We ran hybrid DFT (HSE06) on the (1 0 0) surface plane of AgHg₂AlSe₄ (silver mercury aluminum selenide) [No. 121] (d_slab = 9.0 Å) and found that its average nearest-neighbor distance is 2.445 angstrom, its film thickness (nucleus to nucleus) is 9.343 angstrom and its shortest interatomic distance is 2.361 angstrom.
We ran DFT (r2SCAN) on the (0001) surface of Co [R-3m] (22.6 Å film) and found that its average nearest-neighbor distance is 2.313 angstrom, its film thickness (nucleus to nucleus) is 21.52 angstrom and its shortest interatomic distance is 2.239 angstrom.
When the (11-20) surface of FeNiGe [P63/mmc] (8.0 Å film) is calculated with DFT (r2SCAN) (remark: not the ground state), the average nearest-neighbor distance is 2.399 angstrom, the film thickness (nucleus to nucleus) is 6.417 angstrom and the shortest interatomic distance is 2.305 angstrom.
We ran DFT (r2SCAN) on the (0 1 0) surface plane of Hf-Mo-Pd compound Hf₃Mo₂Pd [No. 65] (d_slab = 6.9 Å) and found that its average nearest-neighbor distance is 2.802 angstrom, its film thickness (nucleus to nucleus) is 4.571 angstrom and its shortest interatomic distance is 2.785 angstrom.
When the (1 1 0) surface plane of Cs₂LiFeCl₆ (cesium lithium iron chloride) [No. 225] (d_slab = 7.1 Å) is calculated with hybrid DFT (HSE06) (remark: not the ground state), the average nearest-neighbor distance is 2.557 angstrom, the film thickness (nucleus to nucleus) is 6.867 angstrom and the shortest interatomic distance is 2.248 angstrom.
When the (0001) surface plane of Cs₂ThI₆ (cesium thorium iodide) [No. 164] (d_slab = 6.8 Å) is calculated with hybrid DFT (HSE06), the average nearest-neighbor distance is 3.270 angstrom, the film thickness (nucleus to nucleus) is 3.557 angstrom and the shortest interatomic distance is 3.065 angstrom.
When the (010) surface of Hg2Zn3S2Te3 [Imm2] (6.4 Å film) is calculated with DFT (r2SCAN), the average nearest-neighbor distance is 2.507 angstrom, the film thickness (nucleus to nucleus) is 5.023 angstrom and the shortest interatomic distance is 2.290 angstrom.
We ran DFT (r2SCAN) on the (1 0 1) surface plane of Sr-Cu compound Sr₂Cu [No. 140] (d_slab = 12.9 Å) and found that its average nearest-neighbor distance is 2.958 angstrom, its film thickness (nucleus to nucleus) is 11.55 angstrom and its shortest interatomic distance is 2.447 angstrom.
When the (100) surface of Rb2AgPS4 [P-1] (11.5 Å film) is calculated with hybrid DFT (HSE06), the average nearest-neighbor distance is 2.387 angstrom, the film thickness (nucleus to nucleus) is 11.14 angstrom and the shortest interatomic distance is 1.988 angstrom.
We ran hybrid DFT (HSE06) on the (0 0 1) surface plane of RbHgSbSe₃ [No. 14] (d_slab = 8.4 Å) and found that its average nearest-neighbor distance is 2.682 angstrom, its film thickness (nucleus to nucleus) is 8.992 angstrom and its shortest interatomic distance is 2.435 angstrom.
When the (001) surface of Ti7Mn2 [C2/m] (17.9 Å film) is calculated with DFT (r2SCAN), the average nearest-neighbor distance is 2.513 angstrom, the film thickness (nucleus to nucleus) is 16.46 angstrom and the shortest interatomic distance is 2.413 angstrom.
When the (0 1 0) surface plane of LuO₂ (lutetium oxide) [No. 12] (d_slab = 5.3 Å) is calculated with hybrid DFT (HSE06), the average nearest-neighbor distance is 1.909 angstrom, the film thickness (nucleus to nucleus) is 3.586 angstrom and the shortest interatomic distance is 1.434 angstrom.
When the (112̄0) surface plane of SrCuAs (strontium copper arsenide) [No. 194] (d_slab = 6.3 Å) is calculated with DFT (r2SCAN), the average nearest-neighbor distance is 2.589 angstrom, the film thickness (nucleus to nucleus) is 4.403 angstrom and the shortest interatomic distance is 2.326 angstrom.
We ran HSE06+D3 on a sheet of AlGeTe3 [P-31m] (2 layers) and found that its average nearest-neighbor distance is 2.586 angstrom, its vertical height h between the lowest and highest atoms is 10.85 angstrom and its avg. interlayer spacing is 7.326 angstrom.
We ran DFT-PBEsol on the (1 1 0) surface plane of Co₂Ni₂GeSi₃ [No. 42] (d_slab = 6.6 Å) and found that its average nearest-neighbor distance is 2.303 angstrom, its film thickness (nucleus to nucleus) is 4.678 angstrom and its shortest interatomic distance is 2.217 angstrom.
When the (0001) surface plane of Ir-Rh-Cu compound IrRh₃Cu₃ [No. 176] (d_slab = 8.6 Å) is calculated with DFT (r2SCAN), the average nearest-neighbor distance is 2.569 angstrom, the film thickness (nucleus to nucleus) is 6.464 angstrom and the shortest interatomic distance is 2.519 angstrom.
When the (010) surface of alpha-RuP4 [P21/c] (9.3 Å film) is calculated with hybrid DFT (HSE06), the average nearest-neighbor distance is 2.223 angstrom, the film thickness (nucleus to nucleus) is 8.861 angstrom and the shortest interatomic distance is 2.155 angstrom.
When a film, in (110) orientation, of Mn-Co-Pt-Ga compound MnCoPtGa (approximately 8 Å thick, with Ni on the outermost Co sites) is calculated with DFT-PBEsol, the average nearest-neighbor distance is 2.504 angstrom, the vertical height h between the lowest and highest atoms is 6.610 angstrom and the distance from a substituted site to the nearest host atom in the film is 2.420 angstrom.
We ran DFT (r2SCAN) on the (1 0 1) surface plane of Zr-Au-Ga compound Zr₄AuGa [No. 124] (d_slab = 8.4 Å) and found that its average nearest-neighbor distance is 2.794 angstrom, its film thickness (nucleus to nucleus) is 6.753 angstrom and its shortest interatomic distance is 2.686 angstrom.
When the (1 0 0) surface plane of V-Ru compound V₇Ru [No. 139] (d_slab = 4.2 Å) is calculated with DFT (r2SCAN), the average nearest-neighbor distance is 2.405 angstrom, the film thickness (nucleus to nucleus) is 2.143 angstrom and the shortest interatomic distance is 2.394 angstrom.
We ran r²SCAN+rVV10 on a sheet of Pb3CdSSe3 [Imm2] (1 layer) and found that its average nearest-neighbor distance is 2.750 angstrom, its vertical height h between the lowest and highest atoms is 3.270 angstrom, its length of lattice vector a is 4.177 angstrom and its unit cell dimension b is 8.400 angstrom.
When the (11-20) surface of HfTaSi2C4 [P3m1] (8.1 Å film) is calculated with DFT (r2SCAN), the average nearest-neighbor distance is 1.927 angstrom, the film thickness (nucleus to nucleus) is 7.237 angstrom and the shortest interatomic distance is 1.788 angstrom.
When the (101̄0) surface plane of TaWGe (tantalum tungsten germanide) [No. 189] (d_slab = 18.3 Å) is calculated with DFT (r2SCAN), the average nearest-neighbor distance is 2.594 angstrom, the film thickness (nucleus to nucleus) is 16.60 angstrom and the shortest interatomic distance is 2.464 angstrom.
We ran DFT (r2SCAN) on the (1 1 0) surface plane of Cr-Al compound Cr₂Al₃ [No. 213] (d_slab = 9.1 Å) and found that its average nearest-neighbor distance is 2.393 angstrom, its film thickness (nucleus to nucleus) is 8.254 angstrom and its shortest interatomic distance is 1.754 angstrom.
We ran DFT (r2SCAN) on the (0 1 0) surface plane of InScN₂ (indium scandium nitride) [No. 26] (d_slab = 12.2 Å) and found that its average nearest-neighbor distance is 2.085 angstrom, its film thickness (nucleus to nucleus) is 10.07 angstrom and its shortest interatomic distance is 2.036 angstrom.
When a film, in (112̄0) orientation, of ScVB₄ (scandium vanadium boride) (approximately 8 Å thick, with Lu on the outermost Sc sites) is calculated with DFT-PBEsol, the average nearest-neighbor distance is 1.946 angstrom, the vertical height h between the lowest and highest atoms is 6.636 angstrom and the distance from a substituted site to the nearest host atom in the film is 2.647 angstrom.
When the (0 1 0) surface plane of NbPtGe (niobium platinum germanide) [No. 11] (d_slab = 3.9 Å) is calculated with DFT (r2SCAN), the average nearest-neighbor distance is 2.533 angstrom, the film thickness (nucleus to nucleus) is 2.720 angstrom and the shortest interatomic distance is 2.470 angstrom.
When the (100) surface of GaAl4N5 [I-4] (7.0 Å film) is calculated with hybrid DFT (HSE06), the average nearest-neighbor distance is 1.846 angstrom, the film thickness (nucleus to nucleus) is 6.523 angstrom and the shortest interatomic distance is 1.814 angstrom.
When the (001) surface of WPd4 [I4/m] (5.7 Å film) is calculated with DFT (r2SCAN), the average nearest-neighbor distance is 2.602 angstrom, the film thickness (nucleus to nucleus) is 3.965 angstrom and the shortest interatomic distance is 2.531 angstrom.
We ran HSE06+D3 on an atomically thin sheet of Pd₂S₃ (palladium sulfide) [No. 59] (1 monolayer) and found that its average nearest-neighbor distance is 2.229 angstrom, its vertical height h between the lowest and highest atoms is 3.546 angstrom, its length of lattice vector a is 5.716 angstrom and its unit cell dimension b is 5.810 angstrom.
When the (112̄0) surface plane of Ge₄C [No. 166] (d_slab = 5.6 Å) is calculated with DFT (r2SCAN), the average nearest-neighbor distance is 2.148 angstrom, the film thickness (nucleus to nucleus) is 4.878 angstrom and the shortest interatomic distance is 1.534 angstrom.
When the (112̄0) surface plane of ZrTiB₄ (zirconium titanium boride) [No. 191] (d_slab = 6.2 Å) is calculated with DFT (r2SCAN), the average nearest-neighbor distance is 1.961 angstrom, the film thickness (nucleus to nucleus) is 4.931 angstrom and the shortest interatomic distance is 1.718 angstrom.